Computed values

Calculations on monoclinic ordered Cd0.125Hg0.125Zn0.75Te (space group Cm, #8) (+1.5% [010] uniaxial strain) with Stillinger-Weber (force field) yield an average volume per atom of 29.8 Å³ per atom.
Calculations on tetragonal Pd6SbY (space group P4/mmm, #123) (+1.2% [001] uniaxial strain) with DFT-r2SCAN yield an average volume per atom of 16.8 Å³ per atom.
Calculations on tetragonal Si6Sr (space group P4/mmm, #123) with DFT-r2SCAN yield a formation enthalpy of 0.30 eV per atom.
Calculations on rhombohedral Co5Ir2 (space group R-3m, #166) ((0001) plane strained biaxially by +0.75%) with DFT-PBEsol yield a density of states within about 0.2 eV of the Fermi energy of 1.354 states/eV per atom, a spin polarization near E_F of -26.61 %, a highest spin magnetic moment among all atomic sites of 1.723 μB, an E_strained − E_unstrained of 2.344 meV atom⁻¹ and an average in-plane normal stress (+ tensile, − compressive) of 4.394 GPa.